Computed values

PtSe2TaTe2 [Pm], ultrathin sheet, 2 layers by optB88-vdW → cleaving energy 0.40 J m-2
CaMgO8Ti4 [Amm2] by r2SCAN meta-GGA → average nearest-neighbor distance around Mg (CN = 6) 2.188 angstrom
AgBaS2ScSe [Cmcm] by vdW-DF-C09 (remark: doubtful: it includes the strain energy of another functional's geometry) → formation energy per atom -1.70 eV atom⁻¹
AsAuTe(100) surface [C2/m], 11.8 Å film by DFT (PBEsol) → work function 4.61 eV
GeIrSr2 [R3m], Ni on the Ir site (Ni_Ir), 14.3% Ni by vdW-DF3-opt1 → N(E) within ~0.4 eV of E_F 0.823 states/eV per atom
CsSe3V [C222_1] by r2SCAN meta-GGA → calculated electronic gap between occupied and empty levels 0.000 eV
AuBa2Mg(110) surface [P4/mmm], 5.7 Å film by PET-OMat-S (machine-learned potential) → surface formation energy 0.28 J m-2
YbPtSb [F-43m], (110) surface, 4.6 Å film by r2SCAN meta-GGA (remark: doubtful) → N(E) within ~0.2 eV of E_F 4.272 states/eV per atom
BaCd [Pm-3m] by HSE06 hybrid DFT → N(E) within ~0.2 eV of E_F 0.586 states/eV per atom, mean Fermi velocity ⟨v_F⟩ 7.568 10⁵ m/s
O12V6W [R-3], neutral W on the vanadium site (W_V), 38-atom cell by HISS → net spin magnetization integrated over the cell 23 μB, maximum site-projected spin moment 1.683 μB
CaCoF4(001) surface [I4_1/a], 10.9 Å film by HSE06 hybrid DFT → maximum site-projected spin moment 2.680 μB
CaPtCuGa2 [P4/nmm] by r2SCAN meta-GGA → N(E) within ~0.2 eV of E_F 0.376 states/eV per atom
Au3Yb(100) surface [Pmmn], 4.9 Å film by DFT (PBEsol) → work function 4.39 eV
Mg4MnPd5 [P4/mmm] by HSE06 hybrid DFT (remark: not the ground state; doubtful) → N(E) within ~0.2 eV of E_F 0.299 states/eV per atom
ordered AlP0.2As0.8 [Imm2] by DFT (PBEsol) → a-axis length 3.990 angstrom, b 19.94 angstrom, lattice parameter c 5.633 angstrom, volumetric mass density 3.451 g/cm³, mean nearest-neighbour (NN) spacing 2.424 angstrom, average nearest-neighbor distance around As (CN = 4) 2.455 angstrom
Y2Pt2Bi [P4/mbm], Lu substituting for Y, 1 in 12 by SOGGA (remark: doubtful) → N(E) within ~0.4 eV of E_F 0.408 states/eV per atom
PScTi(001) surface [P4/nmm], 14.1 Å film by r2SCAN meta-GGA → N(E) within ~0.2 eV of E_F 0.744 states/eV per atom
Ti4NbNi3Ge4 [Pm], neutral Ni-on-Ti antisite (next to 5 Ge), 24-atom cell, from the pure elements by r2SCAN+rVV10 → energy of formation 1.79 eV
Br6SnZr [C2/m], ultrathin sheet, 2 layers by MGGAC → ionisation energy 6.66 eV
CdS3SeTeZn4 [C2] by DFT (PBEsol) → volume 22.5 Å³/atom
In2O5Ti [Cmcm], neutral In vacancy (V_In), 48-atom cell by HSEsol → calculated maximum gap around the Fermi energy 2.096 eV, calculated electronic gap between occupied and empty levels 2.096 eV, net spin magnetization integrated over the cell 3 μB, maximum site-projected spin moment 0.726 μB
Cl6HfLi2 [R-3], ultrathin sheet, 1 layer by HISS → calculated E_g^dir 6.481 eV
CuSeSrTe2Y [Cmcm], Ni on the Cu site (Ni_Cu), 1 in 6 by RS-DDH → net spin magnetization integrated over the cell 1 μB, maximum site-projected spin moment 0.923 μB
HfZrTi2Mn2Ru2 [P-4m2] by MACE-MPA-0 (machine-learned potential) → volume 15.5 Å³/atom